First-principles data

Ce3CuGeS7 (space group P63, No. 173) by r2SCAN -> mean electron effective mass 15.00 electron masses
ScHfCuZn (space group F-43m, No. 216) by r2SCAN -> sizes of spin moments (with spin-orbit coupling, Sc) 0.21 μB, sizes of spin moments (with spin-orbit coupling, Hf) 0.21 μB, net spin moment (with spin-orbit coupling) 0.79 μB per formula unit
YNiC2 (space group Amm2) by r2SCAN -> width of hyperbolic range 0.68 eV, mean interband ε2 from 800 to 2500 nm 6.2
Ba2Eu2Cu2Ti2O11 (space group P4/mmm, No. 123) by r²SCAN+U -> nearest neighbours (Ti–O) 1.87 Å, nearest neighbours (Cu–O) 1.96 Å, nearest neighbours (Eu–O) 2.44 Å, nearest neighbours (Ba–O) 2.78 Å
Zr4CS5 (space group C2/m, No. 12) by r2SCAN -> resistivity times mean free path along worst axis 54.9 ×10⁻¹⁶ Ω m²
C13H15N2O5PS (space group P-1, No. 2) by r²SCAN+rVV10 -> volume 9.8 Å³ per atom
C9H13Cl2N3O4PtS (space group P-1, No. 2) by r²SCAN+rVV10 -> calculated least direct gap 1.66 eV, calculated band gap with spin-orbit coupling 1.63 eV
Y3Rh2PtIn3 (space group P-62m, No. 189) by r2SCAN -> bulk modulus 108 GPa
C15H14CoN2O4 (space group P-1, No. 2) by r²SCAN+rVV10 -> gap slope with pressure 67.5 meV/GPa, calculated gap slope with log volume -1.02 eV, calculated least direct gap slope with log volume -1.01 eV, log moment slope with log volume 0.02, hydrostatic bulk modulus 15.0 GPa
Sc2CO (space group R-3m) by r2SCAN -> resistivity times mean free path along worst axis 647 ×10⁻¹⁶ Ω m²
C22H18CuEr2N2O18 (space group P-1) by r²SCAN+rVV10 shifted to the HSE06 gap -> refractive index at 589 nm (at 39° from c) 1.56, refractive index at 589 nm (at 14° from b) 1.73, refractive index at 589 nm (at 47° from a) 1.80
NbZn5 (space group Cmmm, No. 65) by r2SCAN -> colour CIELAB (L*) 75, colour CIELAB (a*) 1, colour CIELAB (b*) 3, colour CIELAB (C*) 3
La3PdCu2In3 (space group P-62m) by r2SCAN -> formation energy -0.58 eV per atom
TaSe2 (space group C2/m) by r²SCAN + spin-orbit coupling -> valence spin splitting 0.00 meV, valence spin splitting coefficient α 0.00 eV Å, conduction spin splitting 0.00 meV, conduction spin splitting coefficient α 0.00 eV Å
Fe2Zn (space group I41/amd, No. 141) by r2SCAN -> interband ε2 (0.5 eV) 78, interband ε2 (0.75 eV) 53, interband ε2 (1 eV) 47, interband ε2 (1.25 eV) 30, interband ε2 (1.5 eV) 24, interband ε2 (2 eV) 20
BaTa2S6 (space group C2/m, No. 12) by r²SCAN+rVV10 -> nearest neighbours (Ta–S) 2.26 Å, nearest neighbours (Ba–S) 3.07 Å